## AgCuIn2Te4 [I-4], at 4 GPa
PBEsol results
frequency of the lowest Γ-point optical mode (negative values denote imaginary frequencies): 26.95 cm^-1

## AlBiO<sub>3</sub> [Cm, no. 8]
revPBE0 results
mean atomic volume: 12 Å3/atom

## AlCdMnAgO<sub>4</sub> [I-4, no. 82]
PET-OMat-S (machine-learned potential) results
Hill-averaged shear modulus G<sub>H</sub>: 25.29 GPa
Hill-averaged Young's modulus: 70.17 GPa
frequency of the highest optical mode at Γ in the computed cell: 677.5 cm^-1
energy of mixing ΔE<sub>mix</sub> (reference states: AgCd<sub>2</sub>AlO<sub>4</sub> and AgMn<sub>2</sub>AlO<sub>4</sub>, both in space group I-42m): -6.601 meV per atom
Poisson's ratio (Hill): 0.387

## MgCd<sub>5</sub>S<sub>5</sub>Se [P3m1, no. 156]
r2SCAN results
frequency of the lowest Γ-point optical mode (negative values denote imaginary frequencies): 26.04 cm^-1
κ<sub>l</sub>,avg (300 K): 9.517 W m-1 K-1
κ<sub>L</sub> (⊥ c, 300 K): 10.73 W m-1 K-1
orientation-averaged phonon thermal conductivity at 300 K for isotopically pure material: 9.882 W m-1 K-1